Computed values

## BiTlPo2 [R-3m, no. 166]
r²SCAN+rVV10 results
first moment of the normalized thallium partial phonon density of states: 44 1/cm
first moment of the normalized bismuth partial phonon density of states: 61 1/cm
first moment of the normalized polonium partial phonon density of states: 65 1/cm

## Cu3Pt9B5 [P-62m, no. 189]
r²SCAN+SOC results
remark: The undoped crystal's own electrons and holes change the coefficient by 10 μV/K or more up to 10²¹ per cm³ at 300 K, up to 10²¹ at 600 K and up to 10²¹ at 900 K, and the second set's often at heavier doping and lower temperature too. Those values, of which some even have their sign reversed, hang on the overlap, and on giving electrons and holes the same relaxation time. r2SCAN can close a real gap. HSE06 gives these bands no gap
intrinsic carrier concentration at 300 K: 4.1e+21 cm^-3
intrinsic carrier concentration at 600 K: 4.2e+21 cm^-3
intrinsic carrier concentration at 900 K: 4.3e+21 cm^-3